Task: estimate the DFT-LDA result for monoclinic Cs$_2$Rb$_4$Au$_6$Sb$_3$As (Pm) (remark: doubtful: it includes the strain energy of another functional's geometry).
Answer: formation energy -0.46 eV per atom

Task: estimate the r²SCAN result for N substituting for Se (3-fold site) in Mo3Se4 (R-3) (1 in 16).
Answer: lattice constant a 9.905 Å, lattice constant c 11.16 Å, mean distance from the doped site to its 3 nearest neighbours 1.935 Å and change in volume per atom 1.018 %

Q: What does rVV10 give for a copper substitutional on palladium (Cu$_{Pd}$) in monoclinic PdSe$_2$O$_5$ (C2/c) (substitution level 1/4)?
A: The net spin moment of the cell is 1 μB and the largest spin moment on one atom is 0.584 μB.

Q: What does GGA-PBEsol give for the (001) facet of monoclinic intermetallic Pd$_8$Au$_3$ (C2/m) (film 9.7 angstroms in thickness)?
A: The surface energy is 1.81 J/m².

Q: What does HISS give for the (0001) surface of Mg2In3 (R-3m) (12.2 Å film)?
A: The calculated band gap is 0.00 eV.

Task: estimate the rev-vdW-DF2 result for the (100) surface of Cu8In (I4/mmm) (7.8 Å film) (remark: doubtful).
Answer: density of states within about 0.2 eV of the Fermi level 0.276 states/eV per atom

Q: What does HISS give for an isolated sheet of tetragonal copper chromium selenide Cu$_2$CrSe$_4$ (I$\bar{4}$2m) (1 ML)?
A: The ionization energy is 5.63 eV.

Task: estimate the HSE result for In2HfSe3 (P21/m).
Answer: calculated band gap 0.62 eV